DFT results

## trigonal BaAl2ZrO6 (space group P-3m1, trigonal)
MACE-MPA-0 (machine-learned potential) results
remark: without LO-TO splitting
highest phonon wavenumber at q = 0 (without LO–TO splitting): 914 cm⁻¹

## tetragonal Cs2YbCl4 (space group I4/mmm, tetragonal), +0.75% (001) biaxial strain
DFT (PBEsol) results
remark: without LO-TO splitting
highest phonon wavenumber at q = 0 (without LO–TO splitting): 239 cm⁻¹